Calculated properties

When a two-dimensional crystal of TiSSe is calculated with PBEsol, the lattice parameter a is 3.360 Å, the average distance from each atom to its closest neighbor is 2.461 Å and the thickness t measured between outermost atomic centres is 3.113 Å. We ran PBE+D3(BJ) on GaAlN2 (space group P2/m) (remark: doubtful: it includes the strain energy of another functional's geometry) and found that its relative energy E_rel (reference: Pm ordering) is 3.580 meV atom⁻¹.